Calculations on Nb$_4$VS$_8$ (P6$_3$/mmc) with DFT (PBEsol) yield a resistivity at 300 K (a) of 64 μΩ cm and a resistivity at 300 K (c) of 150 μΩ cm.
Calculations on electron carriers in Ba$_3$Tb$_2$O$_5$Cl$_2$ (I4/mmm) with r²SCAN+SOC yield a Seebeck coefficient at 600 K (doping 1e+18 per cm³) of -540 μV/K, a Seebeck coefficient at 600 K (doping 1e+19 per cm³) of -344 μV/K, a Seebeck coefficient at 600 K (doping 1e+20 per cm³) of -158 μV/K and a Seebeck coefficient at 600 K (doping 1e+21 per cm³) of -48 μV/K.